{"formula": "clean (111) surface of copper", "case": "surface Cu atom (bonded to 9 Cu, and to Ga of the adsorbate; level with the adsorbate-free surface's top heavy atom; one of 3 alike) beside intact adsorbed GaCl, areal coverage of 1.14 per square nanometer", "xc": "r²SCAN ΔSCF on r²SCAN+rVV10 geometries", "remark": "its lab check passed, but had no case like this", "core-level Cu 2p3/2 binding energy (from the Fermi level, calibrated to one measured line) [eV]": 932.93, "core-level Cu 2p3/2 binding-energy shift (relative to the substrate's own line) [eV]": 0.13, "initial-state part of the Cu 2p3/2 shift (relative to the substrate's own line) [eV]": 0.13, "final-state (screening) part of the Cu 2p3/2 shift (relative to the substrate's own line) [eV]": 0.00}